Computed values

With r2SCAN+rVV10, we obtain for Th7Co3 in P63mc a mass density of 12.06 g/cc, an energy relative to the most stable decomposition products of -9 meV atom⁻¹, an atomisation energy per atom of 6.14 eV per atom and a N(E_F) of 1.10 per eV per atom.

Calculations on a surface of H–Si(O)–CH2–Si–OCH3 dimers strained by +0.5% with VASP (PBE, half hole) yield a Si 2p chemical shift for the left atom of 0.96 eV and a Si(2p) core-electron binding energy shift at the right atom of 1.07 eV.

With DFT (r2SCAN), we obtain for Ga8Cr4Li in No. 139 a largest atom-resolved magnetic moment of 2.95 μ_B, a saturation magnetisation μ_0M_s of 0.00 T, a magnitude of the spin polarisation P at the Fermi energy of 0.0 % and a min(E_non-FM) − E_FM of -254 meV per magnetic atom.

Calculations on PbSiO3 (lead metasilicate) in No. 62 with DFT (r2SCAN) yield a calculated band gap of 3.82 eV.